Calculated properties

crystal, method, remark, result
Ta₄AlC₃ MAX phase, HSEsol, -, formation energy -0.66 eV/atom
orthorhombic LiCuVO₄, RPBE, "it relaxed far from the starting structure; of the electrons alone, at long wavelengths", refractive index 2.26; birefringence 0.506